We ran a mean-field microkinetic model on r2SCAN+rVV10//rev-vdW-DF2 (worse than guessing on published processes) on MoCl4 + CH3CH2I + H2 thermal ALD of Mo on an Mo(110) substrate, reactants dosed in the order listed (doses: 10 Pa for 2 s then 100 Pa for 10 s then 100 Pa for 10 s, with 5 s purges) (remark: this model missed its lab check; no growth of Mo; that may be false, as this functional puts deposition too far uphill; not yet steady; the outcome rests on a by-product's vapour pressure, which is very unsure) and found that its net growth per cycle of molybdenum at a deposition temperature of 400 °C is 0.059 atoms/nm².